Simulation summary

Q: What does transition-state theory on r²SCAN+rVV10 give for MoCl5 adsorbed on a full inhibitor layer of benzotriazole (bound by benzotriazole + NH2* → C6H4N3* + NH3; 3.4 per nm²) on amorphous Si3N4 with 4.3 NH2 and 4.3 NH per nm² (1.16 nm² cell, gas at 10 Pa) (remark: not checked against measurements; one patch of a glass that a learned potential made; the slab has a lower form; with estimated vibrations)?
A: The log10 of the equilibrium fractional coverage of the molecular (non-dissociated) precursor state at 400 °C, ignoring its reactions is -8.2.

Task: estimate the transition-state theory on HSE06-D3(BJ)//r²SCAN+rVV10 result for MoO2Cl2 adsorbed on a full inhibitor layer of (diethylamino)trimethylsilane (bound by SiMe3(NEt2) + H* → SiC3H9* + C4H11N; 2.7 per nm²) on OH-terminated amorphous Al₂O₃ (7.2 OH nm⁻²) (surface cell area 1.11 nm²) (remark: not checked against measurements; one patch of a glass that a learned potential made; the slab has a lower form; with estimated vibrations).
Answer: log10(k_des/s⁻¹) for molecular desorption at 250 °C 11.9

Task: estimate the HSE06 result for a C vacancy with 4 N in place of 4 Si beside it near the interface of SiO2 on the polar faces of 4H-SiC (3.8 Å deep in 4H-SiC, interface 1, Si-face (0001) 4H-SiC/SiO₂) (remark: one site in one model; includes a wider rearrangement of the stack; not checked against measurements).
Answer: passivation reaction energy (negative if exothermic) exchanging atoms with N2 molecules and Si (Fermi level at mid-gap of 4H-SiC) 7.67 eV

Task: estimate the RPBE result for the Al vacancy on Al/Cu-terminated C2/m CuAl(20-1) (ideal cut, cell with β = 125°) (remark: the same calculation in r2SCAN missed its lab check on pure metals' adatoms; a lower form of the defect may exist; another, rearranged cut of this plane is lower; this ideal face wouldn't be stable in equilibrium).
Answer: diffusion barrier Em along [01̄0] 0.84 eV, activation energy for diffusion along [01̄0] (formation + migration), stoichiometric crystal at 300 °C 1.64 eV, barrier height for migration crosswise to [01̄0] 0.84 eV and diffusion activation energy normal to [01̄0], including the defect formation energy, for the stoichiometric crystal at 300 °C 1.64 eV